Simulation summary

DFT (PBEsol) gives the (10-10) surface of PdNi (R-3m) (4.6 Å film) a magnetization M of 0.5 μB per atom.
DFT (PBEsol) gives a neutral H interstitial in MgPb2SSe2 (P-3m1) (24-atom cell) a calculated largest eigenvalue gap in the neighborhood of the Fermi level of 0.307 eV and a calculated E_gap (HOMO-LUMO) of 0.000 eV.
In the lab, MgO (Fm-3m) shows a shear modulus of 129 GPa (isotropic-solid value). In the lab, MgO (cubic, Fm-3m) shows a Young's modulus of 320 GPa. DFT (r2SCAN) predicts that B3 magnesia has a shear modulus (VRH average) of 50.78 GPa, an E_VRH of 134.3 GPa, a c11 of 155.4 GPa, a c12 of 110.8 GPa and a c44 of 87.17 GPa.
revPBE gives WMoB4 (P-6m2) a mean density of states in a window of roughly ±0.4 eV centred on EF of 0.273 states/eV per atom.